Computed values

| Formula | Symmetry | Case | Method | Remark | Result |
|---|---|---|---|---|---|
| CaZnGe(11-20) | #194 | 6.4 Å thick film | r2SCAN+SOC | - | DOS near EF (about ±0.2 eV) 0.433 states/eV per atom |
| Sr2Cu6As5(101) | #139 | 12.4 Å thick film | rev-vdW-DF2 | doubtful: the cells may differ in a second way, such as a distortion that only some of them made, so their differences needn't come from the stated change | DOS near EF (about ±0.2 eV) 0.345 states/eV per atom |
| MgIn3Sn2(010) | #65 | 14.3 Å thick film | optB88-vdW | doubtful | DOS near EF (about ±0.2 eV) 0.518 states/eV per atom |
| SrMg2Y | #123 | - | optB88-vdW | - | DOS near EF (about ±0.2 eV) 1.061 states/eV per atom; Fermi-surface average of vF 2.674 10⁵ m/s |